r2SCAN+U+rVV10 run on tetragonal K3MnBr5 (I4/mcm) finished: electric field gradient (EFG) Vzz at manganese nuclei = -1.61 ×10²¹ V/m², (Vxx − Vyy)/Vzz at the Mn site = 0.00, Mn quadrupolar coupling constant CQ (absolute value) = 12.8 MHz, position of the highest-frequency peak in the manganese NQR spectrum = 3.85 MHz
r2SCAN+U+rVV10 shifted to the HSE06 gap run on orthorhombic VO(SO4)·5H2O (Pmn2_1) finished: real part of the refractive index for E ∥ a at 589 nm = 1.54, refractive index nb at 589 nm = 1.55, refractive index along the c axis at 589 nm = 1.65 [lab value: VOSO4(H2O)5 (minasragrite, P21/c): refractive index = 1.536 (at 589 nm, biaxial crystal)]
r2SCAN meta-GGA run on orthorhombic TlCdHfF7 (Cmcm) finished: b-axis hole effective mass = 2.6 m_e, hole effective mass along a = 8.3 m_e, hole eff. mass (c direction) = 19 m_e
HSE06 hybrid DFT run on K2YF5 (Pnma) finished: calculated smallest direct gap = 9.22 eV, calculated Eg (with SOC) = 9.22 eV